Calculated properties

Cd2Al3GaSe8 (No. 5) by hybrid DFT (HSE06) (remark: doubtful: it includes the strain energy of another functional's geometry) → energy of mixing ΔE_mix (reference states: CdGa2Se4 and CdAl2Se4, both in space group I-4) 0.191 meV/atom
CdAlGaSe4 (No. 5) by hybrid DFT (HSE06) (remark: doubtful: it includes the strain energy of another functional's geometry) → energy of mixing ΔE_mix (reference states: CdGa2Se4 and CdAl2Se4, both in space group I-4) 0.365 meV/atom